Simulation summary

hybrid DFT (HSE06) run on an N vacancy near the interface of SiO2 on GaN(1-100), 0.5 Å into the GaN from interface 1, at a site bonded to 3 Ga + 1 Si (remark: one site in one model; a metastable level; includes a wider rearrangement of the stack; this method missed its lab check) finished: transition level above valence band of GaN (+2/+1) = 1.34 eV, transition level below conduction band of GaN (+2/+1) = 1.87 eV, transition level above valence band of amorphous SiO2 (+2/+1) = 2.23 eV, transition level below conduction band of amorphous SiO2 (+2/+1) = 5.24 eV
hybrid DFT (HSE06) run on an N dangling bond (backed by two Si) with S in place of the N near the interface of Si3N4 on the polar faces of GaN, 2.5 Å into the amorphous Si3N4 from interface 2, the N face, (000-1), of GaN against Si3N4 (remark: one site in one model; one charge is only metastable; the glass itself may hold the carrier; this method missed its lab check) finished: transition level above valence band of GaN (-1/-2) = 4.20 eV
hybrid DFT (HSE06) run on O vacancy with added NH near the interface of Al2O3 on GaN(0001), 0.8 Å into the amorphous Al2O3 from interface 1, the Ga face, (0001), of GaN against Al2O3 (remark: one site in one model; one charge is only metastable; the glass itself may hold the carrier; this method missed its lab check) finished: transition level above valence band of GaN (+1/0) = -0.27 eV
HISS run on a Ga vacancy with added 3 H near the interface of Al2SiO5 on GaN(0001), 3.5 Å into the GaN from interface 1, the Ga face, (0001), of GaN against Al2SiO5 (remark: one site in one model; one charge is only metastable; includes a wider rearrangement of the stack; an unsure charge correction; its depth differs with its charge; the same calculation in HSE06 missed its lab check) finished: transition level above valence band of GaN (+2/+1) = -0.42 eV
hybrid DFT (HSE06) run on O vacancy close to the GaN(0001)/HfO₂ interface, 4.7 Å into the amorphous HfO2 from interface 2, the N face, (000-1), of GaN against HfO2, at a site bonded to 3 Hf (remark: one site in one model; one charge is only metastable; this method missed its lab check) finished: transition level above valence band of GaN (+1/0) = 3.24 eV, transition level below conduction band of GaN (+1/0) = -0.03 eV, transition level above valence band of amorphous HfO2 (+1/0) = 4.16 eV, transition level below conduction band of amorphous HfO2 (+1/0) = 1.40 eV